Simulation summary

Task: estimate the MVS result for Sn$_{2}$Sb$_{2}$Te$_{5}$ [P$\bar{3}$m1, trigonal].
Answer: electron effective mass m* 0.18 m0

Task: estimate the DFT (r2SCAN) result for RhSn2 [Cmce] (+2% uniaxial strain along [100]).
Answer: cell length a 12.55 Å, b 6.297 Å, c-axis lattice parameter 6.286 Å, crystallographic density D$_{x}$ 9.098 g/cc, average nearest-neighbor distance ⟨d$_{NN}$⟩ 2.769 Å and shortest Rh–neighbor distance in the first coordination shell 2.767 Å
When unstrained RhSn2 (CoGe2 type) is measured, the density is 9.39 g/cm³ (low-temperature form).

Task: estimate the hybrid DFT (HSE06) result for Bi$_{2}$Sc$_{2}$Rb$_{2}$S [I4/mmm, tetragonal] (remark: doubtful: it includes the strain energy of another functional's geometry).
Answer: ΔE$_{f}$ -1.10 eV/atom

Task: estimate the HISS result for Mg$_{4}$Y$_{3}$Sr [P4/mmm, tetragonal].
Answer: theoretical energy band gap 0.00 eV